Simulation summary

Compound & Case & Theory & Remark & ¹⁷O NMR quadrupolar coupling parameter C_Q [MHz] & Electric field gradient asymmetry parameter \\
\hline
non-crystalline InGaZnO$_{4}$ & O atom (bonded to 1 In and 3 Zn; 2.64 Å from the defect) at an O vacancy holding two H (charge +2; as one H on metal and a hydroxyl; the missing O was bonded to 2 Ga and 1 Zn; nearest metals Ga at 2.0 Å, Zn at 2.1 Å, Ga at 2.5 Å, Ga at 3.1 Å and In at 3.4 Å) & DFT (r2SCAN) & such values missed their lab check; a learned potential made the glass & -2.91 & 0.51 \\